purple plague (AuAl2) (space group Fm-3m), Zn substituting for Al, 1 in 16 by SCAN (remark: doubtful: it includes the strain energy of another functional's geometry) -> substitution energy 0.74 eV
GdRu2B2 (space group Fddd), (010) slab, slab thickness = 8.9 Å by HSEsol -> WF 4.12 eV
W3GeSi5 (space group Fmm2), Nb substituting for W (next to 3 Ge and 7 Si), 16.7% Nb by PBEsol -> electronic DOS in a window of about ±0.4 eV centered on the Fermi energy 0.220 states/eV per atom
LaZnAsN (space group R3m), (11-20) slab, slab thickness = 4.0 Å by PBEsol -> WF 3.89 eV